Calculated properties

1. AgCu2MnSe4 (I-42m), substitutional S on the Se site (S(Se)), 25% S: HSE12 total spin moment ms of the cell 2 μ_B, maximum local spin moment 3.813 μ_B
2. Ru2PtNiAl4 (P4/mmm), substitutional Li on the Ni site (Li(Ni)), 1 in 4: r2SCAN+rVV10 DOS near EF (about ±0.4 eV) 0.269 states/eV per atom
3. MgZnSeTe (R3m): DFT (PBEsol) cell length a 4.260 angstrom, c lattice constant 20.80 angstrom, crystallographic density Dx 4.513 g/cm^3, ⟨dNN⟩ 2.526 angstrom, mean separation ⟨d⟩ between zinc and its 4 closest neighbors 2.579 angstrom
4. NiCu2Al2 (Cm), (010) surface, 7.1 Å film: r2SCAN+rVV10 electron work function 4.55 eV